{"formula": "[RuO₂(C₃H₃O₄)(OH)(H₂O)](aq)", "case": "trigonal bipyramidal, triplet, ligand bound by 1 carboxyl O, protonated at carboxyl O; ligand, in any protonation state: malonate", "xc": "ωB97M-V/SMD//B3LYP-D4 with no outer waters", "Ru–ligand Wiberg bond order (carboxyl O donor)": 0.44, "minimum Ru=O Wiberg bond order": 1.49, "highest Wiberg bond index between ruthenium and an oxo oxygen": 1.50, "Ru–OH Wiberg bond index": 0.70, "ruthenium–water Wiberg bond order (WBO)": 0.27}